Computed values

Q: What does a mean-field microkinetic model on optB88-vdW//rev-vdW-DF2 (worse than guessing on published processes) give for the Mo((CH3)3CN)2(N(CH3)2)2-then-SiH2Cl2 thermal ALD process for Mo5Si3 on Si-terminated Mo5Si3(110) (doses: 10 Pa for 2 s then 100 Pa for 10 s, with 5 s purges) (remark: this model missed its lab check; growth from the precursor alone may be false; the model has no sink for the precursor's carbon, so any that stays limits growth; some by-products' volatility is assumed; saturation is unsure, as dense layers rebuild the surface; no growth of Mo5Si3, with solid Si3N4 favoured; that may be false, as this functional puts deposition too far uphill)?
A: The net Mo deposition per ALD cycle at 200 °C is 0.016 atoms/nm², the net Si deposition per ALD cycle at 200 °C is 0.032 atoms/nm², the net Mo deposition per ALD cycle at 300 °C is 0.00 atoms/nm², the net Si deposition per ALD cycle at 300 °C is 0.00 atoms/nm², the net Mo deposition per ALD cycle at 400 °C is 0.00 atoms/nm² and the net Si deposition per ALD cycle at 400 °C is 0.00 atoms/nm².

Q: What does a mean-field microkinetic model on RPBE//rev-vdW-DF2 (worse than guessing on published processes) give for thermal ALD of Mo on Mo(111) from Mo(CO)6, then N2H4 (doses: 10 Pa for 2 s then 100 Pa for 10 s, with 5 s purges) (remark: this model missed its lab check; the model has no sink for the precursor's carbon, so any that stays limits growth; saturation is unsure, as dense layers rebuild the surface; unlimited, CVD-like growth from an endless supply of gas, with solid Mo2C favoured)?
A: The net Mo deposition per ALD cycle at 400 °C is 310 atoms/nm².